DFT results

Formula  Space group  Method  Magnetic moment [μB/atom]
BaHfN2  P4/nmm, No. 129  r2SCAN  0.00
PtI2Br2  I4/mmm, No. 139  rev-vdW-DF2  0.00
Y2C  Fd-3m  r2SCAN+rVV10  0.16
NaCuHfSe2S  Cmcm, No. 63  r2SCAN  0.00
LiCoP2Se6  R3, No. 146  r2SCAN+rVV10  0.00
NaHg  Pmma  PBEsol  0.00
Pb3GeS4  P-1, No. 2  r2SCAN  0.00
BaTaOsP2  I-4m2  r2SCAN  0.00
Na2ZnSiSe4  I-42m  r2SCAN  0.00
CsPO3  P2_1/c, No. 14  r2SCAN+rVV10  0.00
Cs2AgSbI6  I4/m, No. 87  r2SCAN+rVV10  0.00
NaRh2P2  I4/mmm, No. 139  r2SCAN  0.00